With RPBE at r2SCAN's lattice, we obtain for an O-on-N antisite defect in sinoite (Si2N2O) (q = +1, point group C1) an average distance between the defect O atom and 3 neighboring Si atoms of 1.794 angstrom.